Within r2SCAN+rVV10, a surface Si atom (bonded to 3 Si, and to F of the adsorbate; 0.3 Å below the adsorbate-free surface's top heavy atom) beside reacted HF (split into F (on Si) and H (on Si)) on clean Si(100)-p(2×2) with buckled dimers (surface coverage 0.85 nm⁻²) (remark: other products may be lower) is found to have a minimum Si–Si bond length of 2.36 Å, a longest Si–Si bond of 2.40 Å and a silicon–fluorine bond distance to the adsorbate of 1.61 Å.